{"formula": "monoclinic GeSi3", "sg": "Cm", "xc": "GFN1-xTB (tight binding)", "computed direct band gap [eV]": 0.394}
{"formula": "MgCdSSe", "sg": "P3m1", "case": "on the lattice of MgZnSSe", "xc": "hybrid DFT (HSE06)", "computed band gap [eV]": 2.64}
{"formula": "Ni4N", "sg": "Pm-3m", "xc": "PET-OMat-S (machine-learned potential)", "formation enthalpy [eV atom⁻¹]": 0.08}
{"formula": "PtAl4", "sg": "Ccce", "xc": "PET-OMat-S (machine-learned potential)", "formation enthalpy [eV atom⁻¹]": -0.39}
{"formula": "orthorhombic Al3PAs2", "sg": "Imm2", "case": "ε_[010] = +1%, uniaxial", "xc": "PBEsol+SOC", "harmonic mean of the directional hole effective masses [m₀]": 0.274}
{"formula": "tetragonal RbMgBi", "sg": "P4/nmm", "xc": "DFT (PBEsol)", "formation enthalpy [eV atom⁻¹]": -0.50}
{"formula": "ZnCd2S2Se", "sg": "P3m1", "xc": "DFT (LDA)", "formation enthalpy [eV atom⁻¹]": -0.68}
{"formula": "NiAs-type chromium monoantimonide", "sg": "P63/mmc", "case": "ε_[11-20] = +2%, uniaxial", "xc": "DFT (r2SCAN)", "density of states N(E) averaged over approximately EF ± 0.2 eV [states/eV per atom]": 0.418, "average Fermi velocity [10⁵ m/s]": 5.075, "spin polarization near EF [%]": 70.42, "maximum atom-resolved spin moment [μB]": 3.351, "experiment": "unstrained CrSb (P63/mmc): ordered moment 2.7 μB (for Cr, 298 K, neutron diffraction)"}